Simulation summary

According to r2SCAN+rVV10, one H2 molecule in a-SiO$_2$ with a low mass density (at one cell's lowest site, centred 3.05 Å from the nearest atom of the undisturbed glass, closest contact H to O 2.75 Å, at rest) (remark: the glass is a bond-switching model) has a net AIM charge on the molecule of 0.01 e, an internuclear distance of the molecule's bond of 0.746 Å, a greatest distance moved by any atom of the glass of 0.02 Å and a strain energy E$_{strain}$ of the host glass of 0.00 eV. According to r2SCAN+rVV10, one CO molecule in porous OSG low-k dielectric (SiCOH) with Si:CH3 = 3:2 (represented by Si$_{27}$C$_{18}$O$_{45}$H$_{54}$) (at one cell's lowest site, centred 2.65 Å from the nearest atom of the undisturbed glass, closest contact O to H 2.78 Å, at rest) (remark: the glass is a bond-switching model) has a net AIM charge on the molecule of 0.00 e, an internuclear distance of the molecule's bond of 1.136 Å, a greatest distance moved by any atom of the glass of 0.23 Å and a strain energy E$_{strain}$ of the host glass of 0.01 eV. According to r2SCAN+rVV10, one NH3 molecule in organosilicate glass (SiCOH) with one methyl group to three Si (modelled as Si30C10O55H30) (at one cell's bottleneck, centred 1.25 Å from the nearest atom of the undisturbed glass, closest contact H to O 2.10 Å, at the transition state) (remark: the glass is a bond-switching model; a lower path may be missing) has a net AIM charge on the molecule of 0.03 e, a max. bond length (molecule) of 1.019 Å, a greatest distance moved by any atom of the glass of 1.47 Å and a strain energy E$_{strain}$ of the host glass of 0.52 eV.